Calculated properties

compound, system, method, remark, result
amorphous indium gallium oxide with an atomic In:Ga ratio of 1:5, "O atom (bonded to 3 Ga; 3.98 Å from the defect) at an O vacancy holding one H (charge +1; as H on metal; the missing O was bonded to 3 Ga; nearest metals Ga at 1.7 Å, Ga at 2.1 Å, Ga at 2.2 Å, Ga at 3.4 Å and Ga at 3.6 Å)", HSE06 on r2SCAN geometries, such values missed their lab check; a learned potential made the glass; the structure isn't a minimum in HSE06, quadrupole coupling C_Q of ¹⁷O 6.41 MHz
"fluorinated anatase TiO2(001) with 4.7 terminal F per nm², after adsorption of 6.2 HF per nm²", "reaction HF(g) → HF(surface, split or whole), A = 1.28 nm² per surface cell", RPBE//r2SCAN+rVV10, "not checked against measurements; a rebuilt layer, which a real surface needn't reach", mean reaction energy (from zero up to this coverage) -0.57 eV; mean reaction energy (from 4.7 per nm² up to this coverage) -0.47 eV
(100) face of bare copper, "ordered monolayer of the alcohol C18H38O (R-OH → RO* + ½ H2, R = octadecyl), areal density 3.94 nm⁻², 1-molecule supercell", rev-vdW-DF2, this kind of calculation missed its lab check; such changes were mostly too negative, change in work function on coating -0.68 eV
"substrate-free ZrO2 film 6 cation layers thick, cut parallel to the (001) plane of the monoclinic P21/c crystal", "p(2×1), clean surfaces, 2 Gd on Zr sites plus 1 O vacancy per 54 Å², dopants one cation layer below the surface", LDA on r2SCAN+rVV10 geometries, the same calculation in r2SCAN+rVV10 missed its lab check; includes a lasting rearrangement of the host; includes the doped film's leaving its phase with the dopants in the middle, segregation energy from the film's middle (negative if favorable) -0.162 eV per Gd